CdBe3S3Se (space group Pmm2) by PBEsol+D3(BJ)-ATM => lowest optical phonon at the zone centre (negative if imaginary) 66.35 cm⁻¹, mean electronic relative permittivity 5.954, long-wavelength refractive index (mean over directions) 2.440
ordered Sn0.5Ge0.5 (space group P63mc) by hybrid DFT (HSE06) => density of states within about 0.2 eV of the Fermi level 0.011 states/eV per atom
CsCl-type iron monosilicide by TPSS => mean Fermi velocity 1.562 10⁵ m/s
SrNbP2O8 (space group C2/m) by PET-OMat-S (machine-learned potential) (remark: without LO-TO splitting) => highest zone-center phonon 1152 cm-1
CuGa4AlTe8 (space group P-42m) by DFT (LDA) => bulk modulus 40 GPa
Ta3MoC4 (space group Pmmm) by DFT (LDA) => density of states within about 0.2 eV of the Fermi level 0.386 states/eV per atom
Mg2AuSn (space group P4/mmm) by hybrid DFT (HSE06) => formation energy -0.34 eV/atom
La3CaAu (space group Pm-3m) by vdW-DF-cx => calculated band gap 0.00 eV
Mg3V2O8 (space group Cmce) by DFT (r2SCAN) (remark: without LO-TO splitting) => highest zone-center phonon 925 cm-1
CoGaF6 (space group R-3) by DFT (r2SCAN) => formation energy -2.49 eV/atom
Nb3V2Cr (space group P2/m) by DFT (r2SCAN) => calculated band gap 0.00 eV
MgYIr2Ga2 (space group P-3m1), +1% biaxial strain in the (0001) plane by r²SCAN+D3(BJ)-ATM+SOC => density of states within about 0.2 eV of the Fermi level 0.237 states/eV per atom, energy relative to the unstrained cell 3.412 meV/atom, mean in-plane stress, positive in tension 2.935 GPa
NbRuCo2 (space group P4/mmm), on the lattice of VRuCo2 by DFT (r2SCAN) => density of states within about 0.2 eV of the Fermi level 0.807 states/eV per atom, mean Fermi velocity 3.930 10⁵ m/s, largest spin moment on one atom 0.000 μB
Ta5W (space group P-3m1), at 8 GPa by hybrid DFT (HSE06) (remark: without LO-TO splitting) => highest zone-center phonon 188 cm-1
RbY2TlSe4 (space group P-6m2) by DFT (PBEsol) => elastic Debye temperature 221.8 K
Ga4NAs3 (space group Amm2) by r²SCAN-L => calculated band gap 0.00 eV